Calculated properties

HSE12s run on BaVAs2O8 (C2/m), (100) face, 4.1 Å film (remark: doubtful: this k-mesh is coarse for a metal) finished: ionization potential = 7.46 eV
r2SCAN meta-GGA run on Ca2NH (R-3m), (11-20) face, 10.6 Å film finished: surface energy = 1.27 J/m2